Computed values

Within LAK on r2SCAN geometries, an O atom (bonded to 2 In and 1 Ga; 3.71 Å from the defect) at interstitial H (charge -1; as a hydroxyl; nearest metals In at 2.5 Å, In at 2.7 Å, Zn at 2.7 Å, In at 2.7 Å and In at 2.9 Å) in a-InGaZnO4 at a low density of 5.53 g/cm³ (remark: such values missed their lab check; a learned potential made the glass; metals trap two of the electrons, and in HSE06 such forms are almost never as stable as charge +1; includes a lasting rearrangement of the glass) is found to have a quadrupole coupling C_Q of ¹⁷O of 5.35 MHz.